Computed values

We ran r²SCAN+rVV10 on a (001)-oriented Ni5Pd2Co surface in Immm (7.5 Å thick) and found that its calculated bandgap energy is 0.00 eV. When the (11-20) surface of Mn2AuN in R-3m (8.6 Å film) is calculated with DFT (PBEsol), the calculated bandgap energy is 0.00 eV. When InLaSe2 in R-3m is calculated with optPBE-vdW, the calculated bandgap energy is 1.39 eV. When a (111)-oriented Ti6CSb2 surface in Fm-3m (9.6 Å thick) is calculated with hybrid DFT (HSE06), the calculated bandgap energy is 0.00 eV. We ran rVV10 on a 2D slab of Pt2ZrS2Se4 in Cm (4 layers thick) and found that its calculated bandgap energy is 0.48 eV. When a (100)-oriented InAg5Sr surface in I-4m2 (10.8 Å thick) is calculated with HSEsol, the calculated bandgap energy is 0.00 eV. We ran HSE03 on the (010) surface of InGa2BAs4 in Cm (5.9 Å film) and found that its calculated bandgap energy is 0.48 eV. We ran HSE06@PBE on a (11-20)-oriented ordered Sn0.5Ge0.5Se0.5Te0.5 surface in R3m (10.5 Å thick) and found that its calculated bandgap energy is 0.86 eV. When a (010)-oriented Nb2Mg2O7 surface in C2/m (13.1 Å thick) is calculated with optPBE-vdW, the calculated bandgap energy is 3.71 eV. When a (10-10)-oriented In2Hf4BN surface in P-3m1 (14.4 Å thick) is calculated with HISS, the calculated bandgap energy is 0.00 eV. When Fe4TmSi2 in P42/mnm is calculated with HSEsol, the calculated bandgap energy is 0.00 eV. We ran hybrid DFT (HSE06) on a (101)-oriented Sc2MgGe2 surface in P4/mbm (12.0 Å thick) and found that its calculated bandgap energy is 0.00 eV.